Simulation summary

La substituting for Zr at the 180° domain wall on (010) in ferroelectric orthorhombic (Pca2_1) ZrO2 (with the tetragonal pattern kept and the polar layers in register, charge -1, defect at (0, 0, 0) of the non-polar parent's cell, one defect per 54 Å² of wall) was studied in r2SCAN+rVV10, where its distance from La to its nearest bonded neighbor at the lowest-energy domain-wall site equals 2.30 Å, its QTAIM (Bader) net charge of La at its lowest-energy position at the domain wall equals 2.14 e, its shortest bond length of La in the energetically favoured domain equals 2.24 Å and its La Bader charge in the more stable domain equals 2.14 e.